Relaxed structures from a DFT study of P on B's site at the B core of the 30° Shockley partial in BP (F-43m)

They can include metastable forms and reference structures, such as a clean host or a free molecule. Learned potentials proposed many of the starting structures, and made any amorphous part.

The defect in the dipole's cell (B287P289, charge -2), relaxed in r2SCAN:
576
Lattice="17.1489 -15.7539 0.7958 16.2748 15.7539 -0.6512 0 0 12.8304" pbc="T T T"
B 10.005 5.543 -0.21
P 10.005 7.531 -0.24
B 11.877 8.182 -0.152
B 22.994 8.189 -0.202
P 13.768 4.905 -0.099
P 19.328 4.91 -0.081
B 15.62 5.561 -0.08
B 21.165 5.574 -0.126
P 15.607 7.525 -0.095
P 21.153 7.528 -0.137
B 17.46 8.179 -0.092
P 17.47 10.142 -0.072
P 11.896 10.156 -0.132
B 13.769 10.803 -0.078
B 19.32 10.795 -0.09
P 17.534 2.288 -0.007
B 13.816 2.941 -0.043
B 19.364 2.95 -0.032
P 13.821 12.77 -0.015
P 19.349 12.759 -0.039
B 15.69 13.429 0.007
P 10.331 -0.362 0.145
P 15.795 -0.334 0.091
P 21.291 -0.325 0.107
B 12.131 0.309 0.085
B 17.617 0.324 0.076
B 10.367 -2.343 0.239
B 21.452 -2.286 0.235
P 23.416 -5.556 0.375
B 8.584 -5.029 0.375
P 8.575 -3.111 0.369
P 25.286 -2.871 0.425
P 6.722 -5.626 0.465
B 25.288 -4.873 0.466
B 4.913 -2.342 0.57
B 27.206 -2.26 0.724
P 4.964 -0.344 0.701
B 3.172 0.33 0.775
P 32.961 -0.337 0.921
B 31.154 0.337 0.966
P 3.368 2.306 0.953
B 5.272 2.943 1.033
P 27.359 -0.288 1.074
P 5.309 4.914 1.105
B 27.595 3.018 1.217
P 27.619 4.96 1.249
B 7.192 5.546 1.261
B 9.071 8.206 1.332
P 9.144 2.231 1.43
P 25.761 2.386 1.404
P 10.962 4.894 1.428
B 23.925 5.603 1.368
P 23.923 7.545 1.372
B 11.003 2.923 1.493
B 22.117 2.971 1.516
P 16.556 4.906 1.534
P 22.092 4.928 1.468
B 12.823 5.557 1.485
B 18.399 5.564 1.522
P 12.814 7.527 1.467
P 18.385 7.523 1.508
B 14.677 8.18 1.505
B 20.229 8.178 1.478
P 14.692 10.147 1.526
P 20.234 10.133 1.495
B 16.553 10.801 1.542
P 14.761 2.285 1.586
P 20.292 2.294 1.578
B 16.599 2.944 1.584
P 16.597 12.767 1.597
B 18.45 13.427 1.59
P 14.973 -13.433 1.743
B 16.828 -12.77 1.74
P 7.661 -0.551 1.665
P 13.046 -0.343 1.708
P 18.537 -0.331 1.701
P 24.045 -0.279 1.694
B 9.38 0.285 1.72
B 14.865 0.32 1.684
B 20.346 0.329 1.68
P 16.871 -10.807 1.802
B 18.732 -10.154 1.824
B 13.187 -10.142 1.845
B 15.036 -7.532 1.842
P 15.019 -5.572 1.835
B 16.863 -4.917 1.829
P 11.292 -2.981 1.841
P 16.816 -2.954 1.786
B 13.117 -2.309 1.787
B 18.655 -2.296 1.789
P 13.191 -8.187 1.867
P 18.747 -8.188 1.851
B 20.61 -7.537 1.896
P 20.599 -5.567 1.882
B 11.325 -4.944 1.879
B 22.46 -4.905 1.944
P 22.42 -2.934 1.88
B 24.272 -2.236 1.937
P 24.355 -8.218 2.037
B 9.504 -7.578 1.955
P 9.499 -5.642 1.961
B 7.656 -2.452 1.971
B 25.745 0.529 1.972
P 26.232 -5.558 2.106
B 5.801 -4.976 2.092
P 5.814 -3.029 2.129
B 28.115 -4.926 2.252
P 28.155 -2.953 2.316
B 6 0.287 2.289
B 30.057 -2.316 2.388
P 2.265 -0.339 2.363
B 0.452 0.331 2.404
P 30.244 -0.336 2.547
B 28.465 0.337 2.617
P 6.22 2.248 2.631
P 28.515 2.33 2.762
B 8.139 2.861 2.943
P 8.135 4.862 2.907
B 26.697 5.617 2.875
B 24.831 3.115 2.968
P 24.836 5.017 2.965
B 10.007 5.544 2.998
P 10.006 7.533 2.967
B 22.999 8.185 3.004
P 11.966 2.272 3.144
P 23.044 2.337 3.118
P 13.768 4.905 3.109
P 19.33 4.913 3.127
B 15.62 5.562 3.128
B 21.169 5.578 3.081
P 15.608 7.526 3.113
P 21.156 7.531 3.069
B 11.877 8.187 3.055
B 17.461 8.181 3.116
P 17.474 10.145 3.134
P 11.894 10.163 3.073
B 13.769 10.806 3.131
B 19.325 10.8 3.116
B 23.075 0.357 3.24
P 17.535 2.289 3.203
B 13.812 2.94 3.166
B 19.368 2.952 3.176
P 13.817 12.773 3.192
P 19.364 12.765 3.164
B 15.689 13.431 3.217
P 17.735 -13.439 3.329
P 10.288 -0.36 3.348
P 15.789 -0.333 3.307
P 21.285 -0.315 3.298
B 12.102 0.307 3.29
B 17.612 0.324 3.291
B 14.076 -12.762 3.372
B 19.607 -12.778 3.36
P 14.105 -10.801 3.429
P 19.656 -10.813 3.427
B 15.954 -10.148 3.415
P 15.963 -8.185 3.442
P 17.801 -5.568 3.442
B 14.088 -4.919 3.439
P 14.044 -2.958 3.4
P 19.606 -2.95 3.415
B 10.359 -2.332 3.442
B 15.878 -2.298 3.378
B 21.451 -2.279 3.439
B 21.531 -10.171 3.493
P 10.426 -8.198 3.544
P 21.548 -8.194 3.515
B 12.266 -7.535 3.483
B 17.816 -7.532 3.45
P 12.25 -5.58 3.478
B 19.654 -4.914 3.466
B 23.419 -7.541 3.608
P 23.42 -5.553 3.579
B 8.578 -4.995 3.572
P 8.559 -3.057 3.567
P 25.301 -2.873 3.618
P 6.726 -5.621 3.67
B 25.294 -4.872 3.663
B 4.936 -2.336 3.774
B 27.234 -2.268 3.912
P 5.04 -0.348 3.901
B 25.795 0.529 3.873
B 3.219 0.321 3.963
P 32.956 -0.336 4.142
P 27.48 -0.299 4.166
B 31.139 0.334 4.182
P 3.382 2.298 4.154
B 5.284 2.931 4.235
P 5.315 4.908 4.308
B 27.617 3.03 4.39
P 27.627 4.969 4.445
P 25.792 2.393 4.461
B 7.195 5.545 4.466
B 9.07 8.21 4.539
P 9.141 2.226 4.64
P 10.961 4.894 4.637
B 23.926 5.624 4.595
P 23.921 7.561 4.598
B 10.996 2.922 4.704
B 22.126 2.98 4.724
P 16.555 4.908 4.742
P 22.096 4.938 4.679
B 12.822 5.558 4.693
B 18.4 5.567 4.729
P 12.815 7.528 4.673
P 18.386 7.526 4.715
B 14.678 8.181 4.712
B 20.23 8.183 4.685
P 14.696 10.147 4.731
P 20.237 10.137 4.702
B 16.557 10.802 4.748
P 24.173 -0.265 4.777
P 14.757 2.285 4.795
P 20.303 2.303 4.786
B 16.598 2.945 4.792
P 16.607 12.766 4.8
B 18.463 13.428 4.794
B 16.83 -12.772 4.949
P 7.623 -0.525 4.888
P 13.023 -0.34 4.92
P 18.555 -0.327 4.909
B 9.345 0.283 4.926
B 14.848 0.321 4.894
B 20.377 0.337 4.886
P 14.973 -13.434 4.952
P 16.873 -10.807 5.009
B 18.734 -10.153 5.032
B 13.192 -10.136 5.049
B 15.038 -7.528 5.05
P 15.02 -5.569 5.043
B 16.865 -4.913 5.037
P 16.818 -2.95 4.995
B 13.107 -2.305 4.997
B 18.66 -2.292 4.996
P 13.193 -8.182 5.074
P 18.749 -8.186 5.058
B 20.613 -7.533 5.103
P 20.605 -5.561 5.088
B 11.319 -4.932 5.088
B 22.469 -4.895 5.148
P 11.279 -2.971 5.051
P 22.438 -2.917 5.081
B 24.304 -2.221 5.125
P 24.355 -8.216 5.243
B 9.498 -7.556 5.166
P 9.488 -5.611 5.171
B 7.648 -2.413 5.187
P 26.231 -5.55 5.314
B 5.802 -4.97 5.3
P 5.822 -3.023 5.337
B 28.113 -4.921 5.463
P 28.152 -2.945 5.526
B 6.009 0.293 5.544
B 30.049 -2.311 5.599
P 2.301 -0.339 5.558
B 0.488 0.33 5.599
P 30.185 -0.327 5.766
B 28.354 0.362 5.824
P 6.216 2.25 5.846
P 28.488 2.338 5.961
B 24.888 2.992 6.146
P 8.133 4.863 6.115
B 26.707 5.609 6.075
B 8.132 2.864 6.15
P 24.867 4.953 6.157
B 10.005 5.546 6.206
P 10.006 7.536 6.175
B 22.995 8.204 6.214
P 23.072 2.33 6.314
P 13.766 4.905 6.317
P 19.331 4.917 6.333
B 15.619 5.562 6.337
B 21.167 5.584 6.287
P 15.608 7.527 6.321
P 21.155 7.537 6.277
B 11.878 8.185 6.261
B 17.461 8.182 6.324
P 17.474 10.145 6.343
P 11.898 10.159 6.276
B 13.772 10.805 6.334
B 19.326 10.8 6.325
B 23.203 0.378 6.401
P 11.96 2.27 6.354
P 17.539 2.292 6.408
B 13.808 2.94 6.375
B 19.372 2.957 6.382
P 13.828 12.771 6.39
P 19.365 12.764 6.374
B 15.699 13.431 6.417
P 17.747 -13.44 6.532
P 15.79 -0.331 6.51
P 21.361 -0.31 6.481
B 12.078 0.306 6.512
B 17.618 0.326 6.493
B 14.066 -12.765 6.576
B 19.616 -12.78 6.562
P 14.102 -10.802 6.634
P 19.661 -10.814 6.632
B 15.954 -10.148 6.622
P 15.964 -8.184 6.648
P 17.805 -5.565 6.648
B 14.087 -4.917 6.646
P 14.041 -2.956 6.606
P 19.618 -2.941 6.62
B 15.877 -2.296 6.585
B 21.471 -2.272 6.643
P 10.249 -0.356 6.557
B 21.534 -10.171 6.697
P 10.424 -8.198 6.748
P 21.551 -8.193 6.721
B 12.265 -7.534 6.689
B 17.819 -7.53 6.657
P 12.247 -5.577 6.684
B 19.66 -4.908 6.673
B 10.346 -2.323 6.655
B 23.421 -7.538 6.815
P 23.421 -5.547 6.788
B 8.567 -4.965 6.795
P 8.538 -3.019 6.79
P 25.295 -2.858 6.832
P 6.722 -5.608 6.882
B 25.293 -4.863 6.875
B 4.937 -2.336 6.988
B 27.22 -2.261 7.129
P 5.046 -0.354 7.124
B 3.226 0.321 7.178
P 32.982 -0.336 7.323
P 27.419 -0.29 7.433
B 31.178 0.338 7.352
P 3.38 2.299 7.362
B 5.277 2.94 7.442
P 5.312 4.913 7.517
B 27.616 3.024 7.614
P 27.628 4.968 7.655
B 7.193 5.547 7.673
B 9.07 8.214 7.748
P 9.123 2.223 7.846
P 25.778 2.432 7.769
P 10.957 4.891 7.845
B 23.93 5.614 7.776
P 23.924 7.556 7.788
B 10.987 2.917 7.912
B 22.135 2.981 7.921
P 16.556 4.907 7.949
P 22.099 4.935 7.878
B 12.819 5.557 7.901
B 18.4 5.566 7.937
P 12.812 7.528 7.882
P 18.385 7.525 7.923
B 14.676 8.181 7.92
B 20.229 8.179 7.895
P 14.693 10.149 7.94
P 20.235 10.134 7.913
P 14.758 2.285 8.001
P 20.311 2.305 7.986
B 16.6 2.945 7.999
B 16.554 10.803 7.956
P 16.601 12.769 8.01
B 18.457 13.428 8.004
P 14.985 -13.432 8.148
B 16.837 -12.77 8.149
P 13.023 -0.341 8.125
P 18.573 -0.325 8.101
P 24.064 -0.272 8.065
B 9.287 0.282 8.138
B 14.853 0.321 8.099
B 20.403 0.344 8.075
P 16.876 -10.806 8.214
B 18.736 -10.153 8.236
P 15.022 -5.568 8.248
B 16.868 -4.912 8.243
P 16.823 -2.948 8.199
B 13.106 -2.305 8.204
B 18.667 -2.29 8.201
B 25.798 0.552 8.157
B 13.194 -10.137 8.256
P 13.194 -8.182 8.279
P 18.751 -8.185 8.264
B 15.039 -7.528 8.256
B 20.614 -7.533 8.309
P 20.606 -5.56 8.297
B 11.318 -4.931 8.296
P 11.276 -2.968 8.257
P 22.436 -2.921 8.297
B 9.499 -7.557 8.37
P 9.487 -5.611 8.377
B 22.469 -4.895 8.36
B 7.634 -2.411 8.437
B 24.295 -2.226 8.356
P 24.356 -8.214 8.452
P 26.232 -5.545 8.525
B 5.8 -4.972 8.514
P 5.814 -3.026 8.555
B 28.12 -4.93 8.664
P 28.171 -2.963 8.72
B 30.071 -2.317 8.795
P 7.661 -0.524 8.777
P 2.285 -0.338 8.771
B 0.464 0.33 8.814
B 5.948 0.304 8.755
P 30.286 -0.336 8.933
B 28.515 0.347 8.986
P 6.199 2.256 9.055
P 28.533 2.334 9.163
P 8.13 4.862 9.325
B 26.703 5.615 9.281
B 8.124 2.861 9.36
B 24.831 3.109 9.359
P 24.841 5.018 9.371
B 10.003 5.544 9.414
P 10.004 7.534 9.384
B 23 8.181 9.423
P 23.043 2.345 9.534
P 13.765 4.903 9.524
P 19.333 4.912 9.54
B 15.619 5.561 9.543
B 21.171 5.572 9.496
P 15.606 7.525 9.528
P 21.156 7.527 9.486
B 11.876 8.186 9.471
B 17.459 8.18 9.531
P 11.894 10.162 9.49
B 13.768 10.806 9.546
B 19.322 10.797 9.534
P 11.96 2.265 9.559
P 17.543 2.29 9.613
B 13.808 2.938 9.581
B 19.376 2.953 9.588
P 17.471 10.143 9.551
P 13.817 12.774 9.607
P 19.357 12.762 9.585
B 15.688 13.431 9.631
P 17.738 -13.439 9.742
P 15.802 -0.332 9.71
P 21.309 -0.309 9.713
B 12.091 0.302 9.722
B 17.633 0.327 9.695
B 23.102 0.373 9.66
B 14.09 -12.759 9.777
B 19.611 -12.78 9.77
P 14.111 -10.799 9.839
P 19.658 -10.813 9.84
B 15.959 -10.146 9.828
P 14.046 -2.957 9.809
P 19.616 -2.944 9.83
B 15.882 -2.296 9.789
P 10.256 -0.356 9.775
B 21.532 -10.168 9.905
P 15.966 -8.184 9.854
P 21.55 -8.191 9.929
B 12.268 -7.535 9.895
B 17.819 -7.53 9.864
P 12.251 -5.579 9.888
P 17.805 -5.566 9.855
B 14.09 -4.918 9.851
B 19.659 -4.911 9.881
B 10.345 -2.329 9.867
B 21.465 -2.273 9.858
P 10.428 -8.198 9.951
B 23.422 -7.535 10.023
P 23.423 -5.543 9.999
B 8.574 -4.992 10.015
P 8.544 -3.053 10.009
P 25.303 -2.843 10.045
P 6.724 -5.625 10.091
B 25.3 -4.855 10.09
P 25.813 0.431 10.15
B 4.927 -2.337 10.197
B 27.271 -2.304 10.33
P 5.006 -0.348 10.329
B 3.201 0.325 10.4
P 27.69 -0.369 10.577
P 32.954 -0.335 10.556
B 31.135 0.336 10.598
P 3.372 2.304 10.574
B 5.269 2.948 10.65
P 5.309 4.918 10.726
B 27.641 3.025 10.798
P 25.796 2.473 10.89
P 27.632 4.97 10.856
B 7.191 5.548 10.881
B 23.928 5.601 11.011
P 23.924 7.545 11.014
B 9.07 8.209 10.957
P 9.124 2.219 11.059
B 10.99 2.912 11.119
B 22.119 2.967 11.146
P 10.956 4.888 11.052
P 22.095 4.925 11.097
B 12.82 5.554 11.108
B 18.399 5.562 11.143
P 12.812 7.525 11.089
P 18.384 7.521 11.13
B 14.675 8.178 11.127
B 20.228 8.175 11.101
P 14.692 10.145 11.148
P 20.231 10.129 11.119
P 14.762 2.285 11.205
P 20.297 2.298 11.204
B 16.601 2.944 11.204
P 16.556 4.906 11.155
B 16.552 10.8 11.164
P 16.596 12.765 11.219
B 18.449 13.426 11.212
P 13.046 -0.343 11.323
P 18.559 -0.329 11.32
P 23.986 -0.305 11.344
B 14.867 0.32 11.301
B 20.377 0.336 11.304
P 14.971 -13.433 11.366
B 16.828 -12.772 11.363
P 16.871 -10.807 11.424
B 18.732 -10.154 11.445
P 16.82 -2.952 11.406
B 13.116 -2.309 11.409
B 18.662 -2.293 11.411
B 9.303 0.274 11.389
B 13.197 -10.139 11.462
P 13.194 -8.184 11.486
P 18.747 -8.188 11.472
B 15.039 -7.53 11.463
B 20.61 -7.535 11.517
P 15.021 -5.57 11.456
P 20.602 -5.566 11.506
B 11.324 -4.942 11.502
B 16.866 -4.915 11.45
P 11.288 -2.978 11.459
P 22.434 -2.929 11.504
B 9.504 -7.579 11.579
P 9.499 -5.642 11.582
B 22.464 -4.906 11.573
B 24.292 -2.233 11.569
P 24.354 -8.214 11.66
P 26.229 -5.552 11.736
B 5.796 -4.982 11.719
B 7.635 -2.446 11.66
P 5.802 -3.037 11.764
B 28.113 -4.931 11.885
P 28.156 -2.961 11.962
B 30.048 -2.314 12.021
P 7.633 -0.547 12.004
P 2.268 -0.339 11.98
B 0.461 0.332 12.022
B 5.918 0.306 11.957
P 30.184 -0.327 12.202
B 28.347 0.371 12.297
P 6.194 2.263 12.263
P 28.481 2.343 12.393
P 8.13 4.865 12.532
B 26.704 5.59 12.493
B 8.127 2.868 12.567
B 24.868 2.939 12.6
P 24.864 4.926 12.58
P 23.04 2.302 12.748
P 11.971 2.271 12.764
B 23.087 0.351 12.912
P 17.736 -13.438 12.952
B 14.062 -12.767 12.996
B 19.607 -12.776 12.981
P 19.655 -10.812 13.049
B 15.952 -10.151 13.038
P 14.047 -2.961 13.018
P 19.607 -2.951 13.038
B 15.88 -2.299 12.998
P 14.099 -10.803 13.052
B 21.529 -10.169 13.115
P 15.962 -8.187 13.064
P 21.547 -8.194 13.138
B 12.266 -7.545 13.104
B 17.815 -7.534 13.072
P 12.251 -5.587 13.097
P 17.801 -5.57 13.064
B 14.089 -4.923 13.06
B 19.653 -4.916 13.09
P 10.426 -8.217 13.162
B 23.419 -7.542 13.233
